- MgZnSe₂ in P4̄m2, no. 115, As interstitial defect, ordered phase of the alloy: r2SCAN+rVV10 (remark: the guest may have taken a host atom's site) Bader charge of the As atom (defect charge +3) 0.59 e, Bader charge of the As atom (defect charge +2) 0.34 e